First-principles data

PET-MAD-S 1.6 (machine-learned potential) gives LaPdSi in P-6m2, hexagonal a bulk elastic modulus of 82 GPa. HSE03 gives HgLaScCd in F-43m, cubic a lowest optical phonon frequency at Γ (imaginary shown as negative) of 65.03 cm^-1. r²SCAN predicts that Sr3Sc2O6 in I4/mmm, tetragonal (-1.2% isotropic strain within the (001) plane) (remark: without LO-TO splitting) has a top zone-centre optical mode of 673 cm^-1. PBEsol predicts that Co2CuAl3 in Cmmm, orthorhombic has a bulk elastic modulus of 171 GPa. PBEsol predicts that HfTiFe4 in F-43m (remark: doubtful) has a stiffness matrix element C44 of 99.60 GPa, a largest local spin magnetic moment μ_spin of 1.700 μ_B, a νH of 0.303, a polycrystalline longitudinal sound velocity of 5.520 km/s, a speed of sound (shear waves, polycrystal) of 2.933 km/s and an elastic Debye temperature θD of 415.9 K. HSE06 predicts that iron disilicide (FeSi2) in Fmmm, orthorhombic has a computed band gap of 0.0 eV. In experiments on FeSi2 (Cmce), the band gap is 0.87 eV (direct, optical absorption). PET-OMat-S (machine-learned potential) gives Hf2Ge in I4/mcm, tetragonal (under uniaxial strain of +4.5% in the [100] direction) a strain energy of 22.42 meV atom⁻¹ and a σ (uniaxial, tension positive) of 8.310 GPa. PBEsol gives BaSr2Ca2Mg in I-4m2, tetragonal an E_f of 0.0 eV per atom. vdW-DF-cx gives Sr2Ir2AlSi in P4mm, tetragonal a D(E) averaged from about 0.2 eV below to about 0.2 eV above EF of 0.484 states/eV per atom. r²SCAN gives TaZrCrRu in P4mm (on the lattice of TaNbCrRu) a D(E) averaged from about 0.2 eV below to about 0.2 eV above EF of 0.506 states/eV per atom, an avg. Fermi velocity vF of 5.073 10⁵ m/s, an electron spin polarization in an energy window around EF of -50.01 % and a largest local spin magnetic moment μ_spin of 1.040 μ_B. GW (G0W0 from r2SCAN) predicts that In2GaAl3Sb6 in C222 has a computed direct band gap of 1.328 eV. r²SCAN gives ordered HgS0.25Se0.5Te0.25 in R3m, rhombohedral (at the lattice parameters of Cd4SSe2Te) (remark: without LO-TO splitting) a top zone-centre optical mode of 253 cm^-1. MS1 gives CuAuZnGeSe4 in I-4, tetragonal (at the lattice parameters of CuAuZnGeS4) a computed band gap of 0.3 eV. AM05 gives strontium hafnium selenide (SrHfSe3) in P-1, triclinic a computed direct band gap of 0.426 eV. MACE-MPA-0+D3(BJ) (machine-learned potential) gives LaScO4 in Cm, monoclinic a cell volume per atom of 13 Å³/atom. r²SCAN gives ZrMoC2 in R3m a D_calc of 6.070 g/cm³, a ⟨dNN⟩ of 2.064 angstrom, an a of 3.461 angstrom, a lattice constant c of 33.42 angstrom and a ⟨dNN⟩ (Mo site, 4-fold coordination) of 2.040 angstrom.